With DFT-r2SCAN, we obtain for TiNbGaC (space group P-6m2, hexagonal) a volume of 13.9 Å³/atom.

With DFT-r2SCAN, we obtain for MnIrGe2 (space group C2/m, monoclinic) a formation energy per atom of -0.19 eV per atom.

Calculations on Sc4Te4Se (space group C2/m, monoclinic) with r2SCAN+rVV10 yield an elastic shear modulus of 37.6 GPa, an E-modulus of 91.6 GPa, a Poisson's ratio of 0.22, a density ρ of 5.46 g/cc, a bulk modulus (K) of 54.3 GPa and a Ranganathan–Ostoja-Starzewski anisotropy index of 0.36.

Calculations on Pd2ZnIn4 (space group R-3m, rhombohedral) with DFT-r2SCAN yield an unscreened intraband plasma energy of 7.30 eV, a smallest eigenvalue of the unscreened plasma frequency tensor of 6.78 eV, a lowest plasmon frequency of 11.57 eV, a −ε1/ε2 at 633 nm of 1.3, a solar absorptance of an opaque sample of 20 % and a fraction of daylight transmitted by a 10-nm-thick film of 27 %.